DFT results

* AgCu$_{2}$GeF$_{8}$ (P-1): r2SCAN+U V$_{zz}$ at the Ge nucleus 1.23 ×10²¹ V/m², asymmetry parameter of the electric field gradient at Ge 0.40, magnitude of C$_{Q}$(Ge) 5.83 MHz, frequency of the uppermost Ge NQR line 0.958 MHz
* MnCPH$_{6}$Cl$_{3}$ (P1): r2SCAN+rVV10 theoretical smallest valence-to-conduction band separation at the same k-point 3.53 eV
* Sr$_{2}$RuNbO$_{6}$ (P4/mmm): HSE06 maximum absolute site-projected moment within Ru spheres 0.67 μB, maximum absolute site-projected moment within O spheres 0.12 μB
* CoPd$_{2}$Al$_{8}$ (C2/m): r²SCAN ε″ (interband, 3 eV) 21, ε″ (interband, 5 eV) 7.8
* ordered Hf$_{0.75}$Zr$_{0.25}$Bi (Pmmn): r2SCAN+rVV10 V$_{zz}$ at the Zr nucleus 6.91 ×10²¹ V/m², asymmetry parameter of the electric field gradient at Zr 0.06, magnitude of C$_{Q}$(Zr) 29.4 MHz, frequency of the uppermost Zr NQR line 8.82 MHz
* Cu$_{2}$GeTeSe$_{2}$ (Imm2): r²SCAN Ge–Se nearest-neighbor distance 2.39 Å, Cu–Se nearest-neighbor distance 2.41 Å, Cu–Te nearest-neighbor distance 2.58 Å
* ordered Nb$_{7}$W$_{0.5}$Mo$_{0.5}$ (Cmmm): r²SCAN Nb–Mo nearest-neighbor distance 2.77 Å, Nb–W nearest-neighbor distance 2.77 Å, Nb–Nb nearest-neighbor distance 2.84 Å
* CaY$_{2}$Mg$_{3}$ (P4/mmm): r²SCAN ħω_p 3.41 eV, rms electron group velocity at E$_{F}$ 3.79 ×10⁵ m/s, figure of merit ρ$_{0λ}$ 18.0 ×10⁻¹⁶ Ω m², smallest principal plasma frequency 3.13 eV, ħω_p (max) 3.54 eV, electrical resistivity times electron mean free path (ρ·λ) for transport along the best axis 17.1 ×10⁻¹⁶ Ω m²
* Ba2Mo3As3 (P-6m2): r²SCAN reflectivity for light of wavelength 450 nm 46 %, reflectivity for light of wavelength 550 nm 45 %, reflectivity for light of wavelength 633 nm 43 %, reflectivity for light of wavelength 650 nm 43 %
* RbSnBrF$_{2}$ (P2$_{1}$/m): r2SCAN+rVV10 ΔH$_{f}$ -2.23 eV atom⁻¹
* HoNiGa (Pnma): r²SCAN ε″ (interband, 0.5 eV) 82, ε″ (interband, 0.75 eV) 61, ε″ (interband, 1 eV) 37, ε″ (interband, 1.25 eV) 23, ε″ (interband, 1.5 eV) 20, ε″ (interband, 2 eV) 18
* VFePt$_{6}$ (P4/mmm): r²SCAN ε″ (interband, 0.5 eV) 59, ε″ (interband, 0.75 eV) 58, ε″ (interband, 1 eV) 56, ε″ (interband, 1.25 eV) 46, ε″ (interband, 1.5 eV) 53, ε″ (interband, 2 eV) 39
* EuHgGeSe$_{4}$ (Ama2): r2SCAN+rVV10 ⟨q$_{Bader}$⟩(Eu) 1.53 e, ⟨q$_{Bader}$⟩(Hg) 0.44 e, ⟨q$_{Bader}$⟩(Ge) 1.02 e, ⟨q$_{Bader}$⟩(Se) -0.75 e
* NiPt$_{6}$Al (Fmmm): r²SCAN (remark: metallic, and in good metals electrons carry most of the heat) B/G ratio 4.10, P-wave velocity V$_{P}$ 4.25 km s⁻¹, shear wave velocity 1.82 km s⁻¹, mean sound speed 2.06 km s⁻¹, Debye temperature θ$_{D}$ 251 K, minimum phonon thermal conductivity 0.74 W/(m K)
* Rb$_{3}$Na$_{2}$IrO$_{6}$ (C2/m): r²SCAN V$_{zz}$ at the Na nucleus 1.24 ×10²¹ V/m², asymmetry parameter of the electric field gradient at Na 0.39, magnitude of C$_{Q}$(Na) 3.12 MHz, frequency of the uppermost Na NQR line 1.60 MHz
* Tl$_{2}$Cd$_{3}$Br$_{8}$ (C2/m): r2SCAN+rVV10 average atomic basin volume of thallium from Bader analysis 33.3 Å^3, average atomic basin volume of cadmium from Bader analysis 17.1 Å^3, average atomic basin volume of bromine from Bader analysis 36.9 Å^3
* Zr$_{4}$PdPt (P4/mcc): r²SCAN zirconium 4d occupation number per atom 3.0, DOS-weighted average of E − E$_{F}$ over occupied Zr 4d states -1.52 eV, palladium 4d occupation number per atom 9.2, DOS-weighted average of E − E$_{F}$ over occupied Pd 4d states -3.95 eV, platinum 5d occupation number per atom 8.8, DOS-weighted average of E − E$_{F}$ over occupied Pt 5d states -4.25 eV
* CaRu$_{2}$GeSi (I4mm): r²SCAN resistivity × MFP, worst axis 47.0 ×10⁻¹⁶ Ω m²
* YCo$_{4}$P$_{2}$ (P4$_{2}$/mnm): r²SCAN site-resolved magnetic moment (Y) -0.03 μB, site-resolved magnetic moment (Co) 1.50 μB
* AsTeS$_{2}$ (P1): r2SCAN+rVV10 shifted to the HSE06 gap long-wavelength limit of the optical refractive index n$_{∞}$ 2.84, ε$_{inf}$ 8.09, n at 589 nm 2.64, static electronic birefringence 0.656, Δn(589 nm) 1.110, direct absorption onset at α = 1 μm⁻¹ 1.58 eV
* CaAlSi$_{2}$ (P-3m1): r²SCAN unscreened intraband plasma energy 2.64 eV, minimum unscreened plasma energy over polarizations 1.54 eV, lowest plasmon frequency 14.67 eV, interband threshold energy E$_{ib}$ 0.43 eV, opaque-surface solar absorptance α$_{sol}$ 59 %, T$_{vis}$ of a 10 nm film 31 %
* MgCuAuGa (F-43m): r²SCAN Cu–Ga nearest-neighbor distance 2.71 Å, Mg–Au nearest-neighbor distance 2.71 Å
* CuInTeO6 (P42nm): r²SCAN bulk modulus B$_{0}$ 180 GPa
* C$_{13}$H$_{16}$O$_{3}$ (P2$_{1}$): r2SCAN+rVV10 energy above the ground-state hull 145 meV atom⁻¹, energy of cohesion 4.82 eV atom⁻¹, mass per unit volume 1.35 g/cm³
* Fr$_{5}$CuO$_{2}$Te (P4/mmm): r2SCAN+rVV10 electron effective mass for density of states calculations 0.43 m0, N$_{C}$ (300 K) 7.1e+18 per cm³, splitting between the lowest and second-lowest conduction bands 1.21 eV, hole effective mass m$_{p}$* 2.5 m0, effective hole mass for density of states calculations 10 m0, N$_{v}$ at room temperature 8e+20 per cm³
* BaPd$_{2}$Ag$_{3}$ (P6/mmm): r²SCAN magnitude of C$_{Q}$(Pd) 106 MHz, frequency of the uppermost Pd NQR line 31.8 MHz, V$_{zz}$ at the Ag nucleus 11.9 ×10²¹ V/m², asymmetry parameter of the electric field gradient at Ag 0.61
* LaCu2InGe (P4/nmm): r²SCAN V$_{zz}$ at the La nucleus 6.64 ×10²¹ V/m², asymmetry parameter of the electric field gradient at La 0.00, magnitude of C$_{Q}$(La) 33.1 MHz, frequency of the uppermost La NQR line 7.09 MHz, V$_{zz}$ at the In nucleus -8.69 ×10²¹ V/m², asymmetry parameter of the electric field gradient at In 0.00
* Sc$_{2}$Zr$_{5}$O$_{13}$ (R3): r2SCAN shifted to the HSE06 gap direct absorption onset at α = 1 μm⁻¹ 5.61 eV, theoretical absorption onset energy minus bandgap 0.16 eV, direct absorption onset at α = 10 μm⁻¹ 6.01 eV, α at 589 nm (direct transitions only) 0.00 per μm, maximum theoretical PV efficiency for a 0.5-micrometer-thick absorber (direct absorption only) 0.0 %
* Y$_{2}$AtBr$_{2}$ (C2/m): r2SCAN+rVV10 shifted to the HSE06 gap theoretical absorption onset energy minus bandgap 0.22 eV, direct absorption onset at α = 10 μm⁻¹ 1.36 eV, α at 589 nm (direct transitions only) 34 per μm, maximum theoretical PV efficiency for a 0.5-micrometer-thick absorber (direct absorption only) 25.4 %
* CsUO$_{3}$ (Pm-3m): r2SCAN+U oxygen 2p occupation number per atom 4.7, centroid of the occupied O 2p PDOS (E$_{VBM}$ = 0) -2.22 eV
* BiC3N3H6S6 (P-1): r2SCAN+rVV10 shifted to the HSE06 gap refractive index at 589 nm for light polarized at 50° to a 2.23, refractive index at 589 nm for light polarized at 37° to b 2.47, refractive index at 589 nm for light polarized at 40° to a 2.60
* Sc$_{2}$MgZnGa$_{2}$ (P-6m2): r²SCAN scandium 3d occupation number per atom 2.0, DOS-weighted average of E − E$_{F}$ over occupied Sc 3d states -1.47 eV, zinc 3d occupation number per atom 9.9, DOS-weighted average of E − E$_{F}$ over occupied Zn 3d states -7.44 eV, gallium 4s occupation number per atom 1.4, DOS-weighted average of E − E$_{F}$ over occupied Ga 4s states -6.53 eV